Calculated properties

HSE06 + one-dimensional multiphonon theory run on 4H-silicon carbide in P6_3mc, Va_Si–Va_C complex, hk configuration, C(h) and Si(k) sites, total magnetic moment 0 μ_B for q = -2 and 1 μ_B for q = -3 (remark: such values missed their lab check badly, and real capture can be far faster) finished: direct non-radiative multiphonon capture cross-section for electrons at 300 K, defect initially in charge state -2 = 1.5e-19 cm², direct non-radiative multiphonon capture cross-section for electrons at 150 K, defect initially in charge state -2 = 3.8e-21 cm², direct non-radiative multiphonon capture cross-section for electrons at 450 K, defect initially in charge state -2 = 8.4e-19 cm², direct multiphonon rate coefficient for electron capture at T = 300 K into the defect with initial charge q = -2 = 3e-12 cm³/s, thermal activation energy of σn near 300 K, electron capture at q = -2 = 0.12 eV
HISS + one-dimensional multiphonon theory with HSE06 coupling run on GaN (gallium nitride), Hg_Ga, spin magnetic moments of 2 and 1 μB in charge states +1 and 0, respectively (remark: near or past the s-wave limit, so it only shows fast capture; such values missed their lab check badly, and real capture can be far faster) finished: direct multiphonon hole capture cross-section at 300 K, charge state 0 = 8.5e-14 cm²
HISS + one-dimensional multiphonon theory with HSE06 coupling run on baddeleyite-type hafnium oxide, F_i, N↑ − N↓ equivalent to 1 μB at q = 0 and 0 μB at q = -1, higher-lying local minimum at q = -1 (remark: the host also self-traps holes; from an extrapolated curve; such values missed their lab check badly, and real capture can be far faster) finished: direct multiphonon hole capture cross-section at 300 K, charge state -1 = 3.6e-15 cm²
HSE06 + one-dimensional multiphonon theory run on InGaZnO4 (IGZO) in P2/m, H_i–W_In complex, ordered-cation cell, In site, coordination number 6 (O), d_avg = 2.19 Å, M = 1 μB (q = +3), M = 2 μB (q = +2) (remark: the pair isn't bound at some charges; from an extrapolated curve; other routes probably dominate; such values missed their lab check badly, and real capture can be far faster) finished: direct non-radiative multiphonon capture cross-section for electrons at 300 K, defect initially in charge state +3 = 2.4e-16 cm², direct non-radiative multiphonon capture cross-section for electrons at 150 K, defect initially in charge state +3 = 4.5e-16 cm², direct non-radiative multiphonon capture cross-section for electrons at 450 K, defect initially in charge state +3 = 1.7e-16 cm², direct multiphonon rate coefficient for electron capture at T = 300 K into the defect with initial charge q = +3 = 5.7e-09 cm³/s, thermal activation energy of σn near 300 K, electron capture at q = +3 = -0.02 eV
HISS + one-dimensional multiphonon theory with HSE06 coupling run on c-indium oxide, Va_In, on In bonded to 6 O at 2.19 Å on average, magnetization 1 μB per cell at charge 0 and 0 μB per cell at charge -1 (remark: one charge is never the lowest (negative U); other routes probably dominate; such values missed their lab check badly, and real capture can be far faster) finished: direct non-radiative multiphonon capture cross-section for electrons at 300 K, defect initially in charge state 0 = 6.1e-21 cm²
r2SCAN + one-dimensional multiphonon theory with HSE06 coupling run on HfZrO4 (HZO) in Pc, Va_Zr, N↑ − N↓ equivalent to 1 μB at q = -3 and 0 μB at q = -4, higher-lying local minimum at q = -4 (remark: one charge is never the lowest (negative U); the host also self-traps holes; from an extrapolated curve; near or past the s-wave limit, so it only shows fast capture; depends on where the coupling is taken; such values missed their lab check badly, and real capture can be far faster) finished: direct multiphonon hole capture cross-section at 300 K, charge state -4 = 6.6e-14 cm²
r2SCAN + one-dimensional multiphonon theory with HSE06 coupling run on zinc-blende SiGe, Ge_i, alloy with ordered site occupancy, spin-only moment 1 μ_B at charge state +1, 0 μ_B at charge state 0, higher-energy metastable configuration at charge state +1 (remark: one charge is never the lowest (negative U); the same atoms are lower as another defect; one vibration describes it poorly; one charge would lose its carrier to a band; such values missed their lab check badly, and real capture can be far faster) finished: direct multiphonon hole capture cross-section at 300 K, charge state 0 = 1.7e-16 cm²
DD-r2SCAN + one-dimensional multiphonon theory with HSE06 coupling run on beta-silicon nitride, Va_N–Si_N complex, N sites: CN = 3 to Si, d_avg = 1.73 Å, and CN = 3 to Si, d_avg = 1.74 Å, M = 0 μB (q = 0), 1 μB (q = -1), metastable at q = -1 (remark: one charge is never the lowest (negative U); from an extrapolated curve; depends on where the coupling is taken; such values missed their lab check badly, and real capture can be far faster) finished: direct non-radiative multiphonon capture cross-section for electrons at 300 K, defect initially in charge state 0 = 1.4e-24 cm²
HISS + one-dimensional multiphonon theory with HSE06 coupling run on α-Al2O3 in R-3c, interstitial Ir, net spin 1 μB at charge +2 and 0 μB at charge +1 (remark: other routes probably dominate; depends on where the coupling is taken; such values missed their lab check badly, and real capture can be far faster) finished: direct non-radiative multiphonon capture cross-section for electrons at 300 K, defect initially in charge state +2 = 1.1e-20 cm²
HISS + one-dimensional multiphonon theory with HSE06 coupling run on monoclinic zirconia, Re_Zr, spin magnetic moments of 1 and 0 μB in charge states -2 and -3, respectively (remark: one charge is never the lowest (negative U); the spin is unsure; one vibration describes it poorly; such values missed their lab check badly, and real capture can be far faster) finished: direct non-radiative multiphonon capture cross-section for electrons at 300 K, defect initially in charge state -2 = 1e-22 cm²
r2SCAN + one-dimensional multiphonon theory with HSE06 coupling run on diamond cubic Si in Fd-3m, Pd on Si's site, net spin 1 μB at charge +1 and 0 μB at charge 0 (remark: the spin is unsure; from an extrapolated curve; such values missed their lab check badly, and real capture can be far faster) finished: direct multiphonon hole capture cross-section at 300 K, charge state 0 = 6.7e-15 cm²
HSE06 + one-dimensional multiphonon theory run on Ge (germanium), Pt_Ge, spin magnetic moments of 1 and 0 μB in charge states +1 and 0, respectively (remark: the spin is unsure; such values missed their lab check badly, and real capture can be far faster) finished: direct multiphonon hole capture cross-section at 300 K, charge state 0 = 3.5e-14 cm², direct multiphonon hole capture cross-section at 150 K, charge state 0 = 5.6e-14 cm², direct multiphonon hole capture cross-section at 450 K, charge state 0 = 2.5e-14 cm², direct multiphonon hole capture coefficient at 300 K for the defect in charge state 0 = 6.6e-07 cm³/s, activation energy of the hole capture cross section near 300 K for charge state 0 = -0.02 eV